At the PBEsol level, rock salt Al0.67Sc0.33N with Ca on 8.33% of the cation sites and O on 8.33% of the anion sites (stress-free, one quasi-random Al28Sc16Ca4N44O4 cell) (remark: the same calculation in r2SCAN+rVV10 missed its lab check) shows an energy difference from the wurtzite phase, E − E$_{wurtzite}$ of 63.7 meV per formula unit. At the r2SCAN level, a titanium interstitial in diamond-cubic Ge (net spin 2 μB at charge +2 and 3 μB at charge +1) (remark: one charge would lose its carrier to a band) shows a total mass-weighted distortion ΔQ (+2/+1) of 1.53 amu^½ Å and a largest atomic displacement between the +2 and +1 charge states of 0.08 Å. According to B2GP-PLYP-D3(BJ)//ωB97X-D3(BJ), gaseous TiI4 (name: titanium tetraiodide) (remark: not checked against measurements; probably a little low, as the bonds to iodine come out too short) has a VEA of 2.05 eV and a vertical detachment energy (VDE) of the anion of 2.55 eV. At the PBE0-D3(BJ)//ωB97X-D3(BJ) level, gaseous Co(tmeda) (name: (tetramethylethylenediamine)cobalt) (remark: the doublet is spin-contaminated, so the true gap may differ much; a ground state's spin is unsure) shows an electronic energy of the doublet relative to the quartet of 0.21 eV. According to HSE06 ΔSCF on r²SCAN+rVV10 geometries, an O atom (in ClMoO2; bonded to Mo, and to Hf of the surface) of the adsorbed product of the step N-H* + MoO2Cl2 → N-MoO2Cl* + HCl on aminated monoclinic HfO$_{2}$(001) (bridging NH$_{2}$: 3.8 nm⁻², bridging OH: 3.8 nm⁻²) (coverage 0.95 per nm²) (remark: not checked against measurements; the surface is metastable, as it has a lower form; the product may have lower forms) has a chemical shift ΔE$_{b}$ of the oxygen 1s binding energy relative to oxygen bonded to molybdenum in MoO$_{2}$Cl$_{2}$ vapour of -3.64 eV. At the ωB97M-V//ωB97X-D3(BJ) level, the gas-phase dissociation Ti(OiPr)2⁺ → Ti(OiPr)⁺ + OiPr (remark: not checked against measurements) shows an energy of dissociation at 0 K of 4.73 eV. At the optB88-vdW//rev-vdW-DF2 level, CH3NC adsorbed on Al/Rh-terminated RhAl(110) (remark: the same calculation in rev-vdW-DF2 missed its lab check) shows a formation energy referenced to gas-phase CH$_{4}$, NH$_{3}$ and H$_{2}$ of 2.40 eV. At the LAK on r²SCAN geometries level, a Zn atom (bonded to 4 O; 3.63 Å from the defect) at an O vacancy (charge +2; the missing O was bonded to 1 Ga and 2 Zn; nearest metals Zn at 2.0 Å, Ga at 2.0 Å, Zn at 2.5 Å, Zn at 3.2 Å and Ga at 3.2 Å) in amorphous ternary oxide containing gallium and zinc in a mole ratio of 1 to 5 (remark: such values missed their lab check; a learned potential made the glass) shows a C_Q(⁶⁷Zn) of -20.0 MHz. According to r2SCAN, a Zn atom (neighbours O at 1.88, 1.89 and 1.95 Å; H at 1.82 Å; nearest metal Ga at 3.09 Å; 1.82 Å from the defect) at interstitial H (charge 0; as H on metal; nearest metals Zn at 1.7 Å, Zn at 1.8 Å, Ga at 3.1 Å, Zn at 3.4 Å and Ga at 3.6 Å) in a-InGaZnO$_{4}$ at a low density of 5.53 g/cm³ (remark: a learned potential made the glass; the structure isn't a minimum in HSE06; this form is never the stable one in HSE06) has an integrated s spin density within the atom's PAW sphere of -0.010 electrons, a n$_{p}$↑ − n$_{p}$↓ within the atomic PAW sphere of 0.002 electrons and a l = 2 spin population in the atom's PAW augmentation sphere of 0.045 electrons. According to HSE06-D3(BJ)//r²SCAN+rVV10, the etch step (*Si)GeH2(OH) + HCl(g) → *SiH + GeH2Cl(OH)(g) (HCl breaking the last Ge-Si back bond) on Si(111), with one H on each top Si atom (1.15 nm² cell) (remark: r2SCAN+rVV10 missed its lab check on barriers) has an E$_{act}$ (adsorbed reactants → TS) of 1.83 eV, an E(TS) − E(separated reactants) of 1.39 eV and a reverse activation barrier with respect to the adsorbed final state of 1.88 eV. According to r2SCAN, fluorine impurity at the Σ5 (210)[001] symmetric tilt boundary in fcc iridium (substituting for Ir, 6.05 solute atoms per nm²) (remark: the solute changed the boundary's structure) has a shortest F–Ir interatomic distance of 2.09 Å, a Bader charge of the F solute of -0.67 e and an expansion normal to the boundary relative to the clean boundary of -0.38 Å. At the r2SCAN level, a zinc-on-gallium substitution adjacent to an oxygen-on-phosphorus substitution in cubic GaP (charge 0, C3v symmetry, local vibrational mode: the highest of 2, 2-fold degenerate) (remark: may lie within the host's longitudinal optical band) shows a harmonic vibrational frequency of 419 1/cm, a harmonic mode frequency ω (64-site supercell, Brillouin zone sampled at one point) of 419 1/cm and a harmonic vibrational frequency with ¹⁸O substituted for ¹⁶O at the defect O atom of 403 1/cm.